First-principles data

rocksalt HfN(100) surface
functional: RPBE
adsorption energy of H by RPBE: -0.41 eV